DFT results

| formula | system | method | remark | theoretical intrinsic coercivity from the steepest slope of the polarization-reversal path, forward [MV/cm] | theoretical intrinsic coercivity from the steepest slope of the polarization-reversal path, backward [MV/cm] |
|---|---|---|---|---|---|
| polar orthorhombic (Pca21) HfO2 with Be on 3.12% of the cation sites and compensating vacancies on 1.56% of the O sites | (111) film at -2% biaxial strain, one quasi-random Hf31BeO63 cell, uniform polarization reversal with oxygen crossing the cation planes, through Pbcm | DFT-LDA | the same calculation in r2SCAN+rVV10 missed its lab check; real films switch at far lower fields | 22.4 | 17.6 |